First-principles data

- Pd4PtAgAu2 (P4/mmm): r2SCAN Bader volume averaged over Pd sites 15.1 Å^3, Bader volume averaged over Pt sites 17.0 Å^3, Bader volume averaged over Ag sites 14.8 Å^3, Bader volume averaged over Au sites 17.2 Å^3
- MgMnZrS4 (Imma): r2SCAN band-gap shift per unit pressure -48.3 meV/GPa, theoretical ∂Eg/∂(ln V) 3.36 eV, theoretical change in the smallest direct energy gap per unit volumetric strain 3.36 eV, logarithmic volume derivative of the magnetic moment 0.16, bulk modulus under hydrostatic loading 69.7 GPa
- YZr2Ga2 (P4/mbm): r2SCAN small-sphere absorption in water over the 400–700 nm range 18 μm²/μm³, small-sphere absorption in water over the 700–1350 nm range 6.3 μm²/μm³
- Cs5AsSe4Cl2 (Amm2): r2SCAN+rVV10 electron effective mass along the b axis 0.87 m₀, electron effective mass along c 1.2 m₀
- Y6Ru5Ga (Immm): r2SCAN K0 110 GPa
- Na2MgPuCl8 (P2/m): r2SCAN+rVV10 effective density of states at the valence band edge at 300 K 8.5e+20 per cm³, E(VB) − E(VB−1) in the spin channel of the valence-band maximum 0.07 eV, energy separation between the spin-up and spin-down valence-band maxima 0.04 eV
- SrPd4B (Pnma): r2SCAN elastic modulus c44 33.3 GPa, elastic modulus c55 59.9 GPa, elastic modulus c66 33.2 GPa
- HfTiN (Cmmm): r2SCAN Hf 5d PDOS at EF (states/eV/Hf atom) 0.46, Ti 3d PDOS at EF (states/eV/Ti atom) 0.64, N 2p PDOS at EF (states/eV/N atom) 0.072
- Cs4RbF5 (I4/m): r2SCAN Cs 5p orbital occupancy per atom 5.9, occupied Cs 5p band center relative to the valence band maximum -5.40 eV, Rb 4p orbital occupancy per atom 6.0, occupied Rb 4p band center relative to the valence band maximum -7.85 eV, F 2p orbital occupancy per atom 5.9, occupied F 2p band center relative to the valence band maximum -0.51 eV
- NiRh2InC (P4/mmm): r2SCAN Ni 3d PDOS at EF (states/eV/Ni atom) 0.96, Rh 4d PDOS at EF (states/eV/Rh atom) 0.70, In 5s PDOS at EF (states/eV/In atom) 0.011, In 5p PDOS at EF (states/eV/In atom) 0.36, C 2p PDOS at EF (states/eV/C atom) 0.36
- Ca2Ni4GeP3 (P-4m2): r2SCAN V/N 15 A^3/atom
- LiOsWO6 (P42nm): r2SCAN DOS effective mass md* of the conduction band 5.7 m₀, effective density of states at the conduction band edge at 300 K 3.4e+20 per cm³, ΔE to next CB (same spin) 0.00 eV, effective hole mass 3.0 m₀, valence band DOS mass 6.8 m₀, effective density of states at the valence band edge at 300 K 4.5e+20 per cm³
- ErPdPb (P-62m): r2SCAN average QTAIM charge of Er 1.60 e, average QTAIM charge of Pd -1.17 e, average QTAIM charge of Pb -0.44 e
- Rb3YAc2Te6 (C2/m): r2SCAN+rVV10 ΔE_hull 11 meV/atom, crystal binding energy relative to isolated atoms 4.18 eV per atom, density 5.29 g/cc, heat of formation with spin-orbit effects included -1.711 eV per atom
- Ni2PdPtSi2 (P4mm): r2SCAN K0 216 GPa
- AgRuVO6 (C2/c): r2SCAN shifted to the HSE06 gap refractive index at 589 nm for light polarized at 32° to a 3.02, n at 589 nm along the indicatrix axis 31° from the crystallographic c axis 3.21, refractive index n along [010] at λ = 589 nm 4.42